formula & space group & case & functional & remark & result \\
\hline
gas-phase abstraction MoH2Cp2 + CH3 → MoHCp2 + CH4 & - & - & ωB97M-V//ωB97X-D3(BJ) & this method missed its lab check on transition metals' reaction enthalpies & 298 K reaction enthalpy -162.1 kJ mol⁻¹; ΔG of reaction at 100 °C and 1 bar -162.3 kJ mol⁻¹; ΔG of reaction at 200 °C and 1 bar -161.7 kJ mol⁻¹; ΔG of reaction at 300 °C and 1 bar -161.0 kJ mol⁻¹; ΔG of reaction at 400 °C and 1 bar -160.0 kJ mol⁻¹ \\
one Zr atom filling a single Ru vacancy 4.3 Å beneath the Al-terminated (100) facet of RuAl & - & - & RPBE on rescaled rev-vdW-DF2 geometries & the same calculation in rev-vdW-DF2 missed its lab check on pure metals & substitutional formation energy E$_{form}$ (Zr supplied by solid zirconium, Ru removed to solid ruthenium) 0.25 eV \\
Hf$_{0.5}$Zr$_{0.5}$O$_2$ in the monoclinic P21/c phase, Sc substituting on 6.25% of cation sites and F on 3.12% of anion sites & - & no applied stress, one SQS realization with cell contents Hf$_{15}$Zr$_{15}$Sc$_2$O$_{62}$F$_2$ & DFT (LDA) & not checked against measurements & mean high-frequency relative permittivity 5.05 \\
gas-phase reaction InMe2(OH) → InMe(OH) + Me & - & - & a collision-limit estimate on r2SCAN-D4//PBE0-D3(BJ) & not checked against measurements & upper-bound log10 k(p→∞) at 200 °C, with k in s⁻¹ -7.4; upper-bound log10 k(p→∞) at 300 °C, with k in s⁻¹ -2.9; upper-bound log10 k(p→∞) at 400 °C, with k in s⁻¹ 0.2 \\
amorphous indium gallium zinc oxide with an atomic ratio of In:Ga:Zn = 1:3:6 & - & O atom (neighbours Zn at 1.91 Å (which has 3 O), Ga at 1.93 Å (4 O), Zn at 1.99 Å (4 O), Zn at 2.17 Å (4 O); 2.67 Å from the defect) at an O vacancy (charge 0; the missing O was bonded to 1 Ga and 3 Zn; nearest metals Zn at 1.5 Å, Ga at 1.5 Å, Zn at 2.0 Å, Zn at 2.3 Å and Zn at 3.4 Å) & r2SCAN with half a core hole & such values missed their lab check; a learned potential made the glass & O K-edge absorption onset shift relative to the same atom without the defect -0.34 eV; E$_{centroid}$(with defect) − E$_{centroid}$(without defect) for the same atom's O K-edge absorption -0.24 eV \\
CaF$_2$ & Fm-3m & N at an interstitial site & DFT-HSE06 & - & nearest-neighbour N–F distance, charge state +3 1.36 Å; nearest-neighbour N–F distance, charge state +2 1.36 Å; nearest-neighbour N–F distance, charge state +1 1.38 Å; nearest-neighbour N–F distance, charge state 0 1.44 Å; nearest-neighbour N–F distance, charge state -1 2.48 Å; nearest-neighbour N–Ca distance, charge state -2 2.28 Å \\
amorphous SiO$_2$ surface with an OH density of 4.1 nm⁻² & - & bis(acetylacetonato)dicarbonylruthenium adsorbed on a full inhibitor layer of acetic acid (bound by AcOH + OH* → C2H3O2* + H2O; 3.4 per nm²), 1.45 nm² supercell & rev-vdW-DF2//r2SCAN+rVV10 & not checked against measurements; crowded by its periodic images; one patch of a glass that a learned potential made; the slab has a lower form & molecular adsorption energy (negative if bound) -0.90 eV \\
uncovered TiN(100) compared with amorphous SiO$_2$ having an OH density of 4.1 nm⁻² & - & initial uptake of bis(ethylbenzene)molybdenum after the inhibitor aniline (100 Pa; a layer with a one-molecule gap in each cell wherever it stays), precursor pressure of 10 Pa & transition-state theory on r2SCAN+rVV10 (no better than guessing on published processes) & this method missed its lab check on sticking probabilities; first steps on ideal surfaces, not a film's selectivity; one patch of a glass that a learned potential made; the limits are for a further step that takes 1 s or no time; the slab has a lower form; this approach missed its lab check on selectivity; uptake on SiO2 is rough; uptake on TiN(100) is rough & lower limit of lg(r_TiN(100)/r_SiO$_2$) at 150 °C -10.0; lower limit of lg(r_TiN(100)/r_SiO$_2$) at 250 °C -8.1; lower limit of lg(r_TiN(100)/r_SiO$_2$) at 350 °C -6.5; upper bound on log10(r_TiN(100)/r_SiO$_2$) at 150 °C -8.5; upper bound on log10(r_TiN(100)/r_SiO$_2$) at 250 °C -4.2; upper bound on log10(r_TiN(100)/r_SiO$_2$) at 350 °C -1.1 \\